First-principles data

When an In atom (with a share of the trapped electrons; neighbours O at 2.17, 2.22, 2.23 and 2.27 Å; nearest metal Ga at 2.73 Å; 1.53 Å from the defect) at an O vacancy (charge 0; the missing O was bonded to 2 In and 1 Ga; nearest metals In at 1.5 Å, Ga at 1.7 Å, In at 2.5 Å, Zn at 3.2 Å and In at 3.5 Å) in a-InGaZnO4 (low density, 5.53 g/cc) is calculated with LAK ΔSCF on r2SCAN geometries (remark: not checked against measurements; a learned potential made the glass), the core-level In 3d binding-energy shift (relative to its element's mean in the defect-free film) is -0.21 eV.